First-principles data

With DFT-r2SCAN, we obtain for tetragonal RhAl (I4_1/amd) a resistivity–mean free path product in the basal plane of 7.660 10⁻¹⁶ Ω m² and a ρλ along the c-axis of 7.751 10⁻¹⁶ Ω m².